When CsRbPuO2Br4 (space group Cm) is calculated with MACE-MPA-0 (machine-learned potential), the Debye temperature from elastic constants is 113.5 K. We ran PET-OMat-S (machine-learned potential) on Ag2AuSn (space group Cmcm) and found that its Debye temperature from elastic constants is 136.2 K.